DFT-LDA predicts that InScN2 (Pmc21) has a hole effective mass (harmonic mean over directions) of 1.548 mₑ.

GGA-PBEsol gives Cu3 In1 Se4 Sr1 (No. 40) (on the lattice of SrCu3InS4) a calculated lowest direct bandgap of 0.943 eV.

GGA-PBEsol gives MgAu5Zn2 (I4/mmm) (on the lattice of MgAu5Ag2) a near-Fermi-level density of states (DOS, window half-width ≈ 0.2 eV) of 0.298 states/eV per atom, a G_VRH of 20.12 GPa, an isotropic Young's modulus in the Voigt–Reuss–Hill (VRH) scheme of 56.86 GPa, an elastic tensor component C11 of 130.0 GPa, an elastic tensor component C12 of 112.9 GPa and an elastic tensor component C13 of 97.07 GPa.

In the lab, unstrained Fe3Al (D03, Fm-3m) shows an ordered moment of 2.14 μB (for Fe, the other Fe site, not Fe1). In the lab, unstrained Fe3Al (Fe3Al-type ordered, Fm-3m) shows a magnetic anisotropy constant of -0.019 MJ/m³ (80 K, K1, annealed, ordered). GGA-PBEsol predicts that D03 Fe3Al (+1.5% uniaxial strain along [110]) has a near-Fermi-level density of states (DOS, window half-width ≈ 0.2 eV) of 0.893 states/eV per atom, a mean carrier speed at the Fermi energy of 2.414 10⁵ m/s, a spin polarization P close to the Fermi level of -38.72 %, a maximum spin magnetic moment on a single atom of 2.318 Bohr magnetons, a magnetocrystalline anisotropy energy E_MCA (positive favors an easy axis) of 0.014 meV/atom and a Ku of 0.196 MJ/m³.

HSE12s gives Cu1 Mg2 Ni1 (No. 225) a compression modulus of 77 GPa.

GGA-PBEsol predicts that Mn1 O8 Sn2 Ta1 (No. 65) has a net spin moment of 0.33 μB per atom.

LAK predicts that Al1 Ga1 Mg6 (No. 123) has an enthalpy of formation of -0.01 eV per atom.

GGA-PBEsol gives Be1 Cd4 Mg1 S6 (No. 8) a CBM effective mass of 0.19 mₑ.

rVV10 gives Al2 C6 Cl10 N2 Te4 (No. 2) an enthalpy of formation of -0.55 eV per atom.

HSE predicts that Hg1 Se1 Te4 Zn4 (No. 8) (at 1.5 GPa) has a lattice parameter along the a axis of 22.37 Å, a b of 4.293 Å, a c-axis length of 6.055 Å, a mass density of 6.235 g cm⁻³, a mean nearest-neighbour distance of 2.581 Å and a minimum first-shell coordination distance d_min of Se of 2.468 Å.

GGA-PBEsol predicts that MgFeSn (P4/nmm) (spins parallel) has a maximum spin magnetic moment on a single atom of 2.278 Bohr magnetons, a near-Fermi-level density of states (DOS, window half-width ≈ 0.4 eV) of 0.747 states/eV per atom and a spin polarization P close to the Fermi level of -35.36 %.

PBEsol+DMFT predicts that As2 Co2 Ti1 (No. 164) (+0.5% uniaxial strain along [1-100]) has a largest paramagnetic-state d-shell local moment at long times of 0.171 Bohr magnetons, a largest unscreened (instantaneous) d-shell local moment of 1.619 Bohr magnetons and a quasiparticle mass enhancement of 1.339.

rev-vdW-DF2 predicts that Lu2Se3 (R-3m) (on the lattice of Lu2S3) has a calculated band gap of 0.93 eV.

GLLB-SC predicts that B1 Mg2 N3 Zn1 (No. 194) (-2.25% biaxial strain in the (0001) plane, other dimensions held) has a calculated band gap of 2.27 eV.

rev-vdW-DF2 predicts that Mo1 Re1 S4 (No. 187) (remark: doubtful: the average over energy may be far from the value at the Fermi level itself, and can even change the other way) has a near-Fermi-level density of states (DOS, window half-width ≈ 0.2 eV) of 0.561 states/eV per atom.

r²SCAN predicts that O9 Sc2 Sr3 Zr1 (No. 164) has a volume per atom of 14.1 Å³/atom.

PET-OMAD-S (machine-learned potential) predicts that Ta2V2C3 (R3m) has a lowest q = 0 optical phonon frequency ν_opt (minus sign if imaginary) of 70.57 cm^-1.

r²SCAN predicts that TaWMo3 (Cm) (-1.2% biaxial strain in the (001) plane) has a calculated band gap of 0.00 eV.

PET-OMat-S (machine-learned potential) predicts that Co1 Ni1 Sb4 V2 (No. 162) has an enthalpy of formation of -0.06 eV per atom.

MACE-MPA-0 (machine-learned potential) gives Se1 Sn1 Te1 (No. 24) a volume per atom of 36.3 Å³/atom.

SOGGA11 predicts that CdHg5SSe5 (P3m1) (remark: doubtful: the gap is so narrow that the bands may be inverted) has a CBM effective mass of 0.04 mₑ.

r2SCAN+D3(BJ) predicts that C2H6S2 (No. 19) has a mass density of 1.398 g cm⁻³, a mean nearest-neighbour distance of 1.192 Å, a lattice parameter along the a axis of 5.403 Å, a b of 7.101 Å, a c-axis length of 11.66 Å and an average distance from the S site to its first coordination shell of 1.345 Å.

GGA-PBEsol gives C4 Ca3 Mg1 N8 (No. 166) a CBM effective mass of 0.60 mₑ.

r²SCAN gives Cu2 Nb5 (No. 139) a volume per atom of 16.4 Å³/atom.